{"formula": "gas-phase EI fragmentation RuOF3 + e⁻ → [RuF3]⁺ + O + 2e⁻", "xc": "r2SCAN-D4//ωB97X-D3(BJ)", "remark": "not checked against measurements; a ground state's spin is unsure", "reaction threshold energy from thermochemistry at 0 K [eV]": 14.79}
{"formula": "gas-phase dissociative electron attachment e⁻ + IrCp(CNMe) → Ir(CNMe)⁻ + Cp", "case": "CNMe: methyl isocyanide", "xc": "r2SCAN-D4//ωB97X-D3(BJ)", "remark": "not checked against measurements; a ground state's spin is unsure", "reaction threshold energy from thermochemistry at 0 K [eV]": 2.19}
{"formula": "the gas-phase dissociative ionization e⁻ + Si(nPr)Cl3 → Si(nPr)Cl2⁺ + Cl + 2 e⁻", "xc": "CCSD(T)//ωB97X-D3(BJ)", "remark": "not checked against measurements", "reaction threshold energy from thermochemistry at 0 K [eV]": 11.83}
{"formula": "the gas-phase dissociative electron attachment e⁻ + GaHMeCl → GaHMe + Cl⁻", "xc": "ωB97M-V//ωB97X-D3(BJ)", "remark": "not checked against measurements", "reaction threshold energy from thermochemistry at 0 K [eV]": 1.06}
{"formula": "gas-phase EI fragmentation RhOBr + e⁻ → [RhO]⁺ + Br + 2e⁻", "xc": "ωB97M-V//ωB97X-D3(BJ)", "remark": "not checked against measurements", "reaction threshold energy from thermochemistry at 0 K [eV]": 11.24}
{"formula": "dissociative ionization of gaseous AlCl3(PH3) into AlCl2(PH3) + Cl⁺ + 2 e⁻ by electron impact", "xc": "B2GP-PLYP-D3(BJ)//ωB97X-D3(BJ)", "remark": "not checked against measurements", "reaction threshold energy from thermochemistry at 0 K [eV]": 18.06}
{"formula": "the gas-phase dissociative ionization e⁻ + HfF3(NH2) → HfF2(NH2)⁺ + F + 2 e⁻", "xc": "r2SCAN-D4//ωB97X-D3(BJ)", "remark": "not checked against measurements", "reaction threshold energy from thermochemistry at 0 K [eV]": 14.07}
{"formula": "gas-phase ion-pair formation e⁻ + GeMe3(SiH3) → GeMe2(SiH3)⁺ + CH3⁻ + e⁻", "xc": "r2SCAN-D4//ωB97X-D3(BJ)", "remark": "not checked against measurements", "reaction threshold energy from thermochemistry at 0 K [eV]": 9.75}
{"formula": "the gas-phase dissociative ionization e⁻ + W(CO)3(NH3) → W(CO)2(NH3) + CO⁺ + 2 e⁻", "xc": "ωB97M-V//ωB97X-D3(BJ)", "remark": "not checked against measurements", "reaction threshold energy from thermochemistry at 0 K [eV]": 16.91}
{"formula": "the gas-phase dissociative electron attachment e⁻ + Mg(NH2)2 → Mg(NH2)⁻ + NH2", "xc": "PBE0-D3(BJ)//ωB97X-D3(BJ)", "remark": "not checked against measurements", "reaction threshold energy from thermochemistry at 0 K [eV]": 2.39}
{"formula": "reaction PClBr2(g) + e⁻ → PClBr(g) + Br⁻(g)", "xc": "r2SCAN-D4//ωB97X-D3(BJ)", "remark": "not checked against measurements", "reaction threshold energy from thermochemistry at 0 K [eV]": -0.73}
{"formula": "gas-phase dissociative ionization e⁻ + WO2(OEt)2 → WO2(OEt) + OEt⁺ (rearranged) + 2 e⁻", "xc": "PBE0-D3(BJ)//ωB97X-D3(BJ)", "remark": "not checked against measurements", "reaction threshold energy from thermochemistry at 0 K [eV]": 10.88}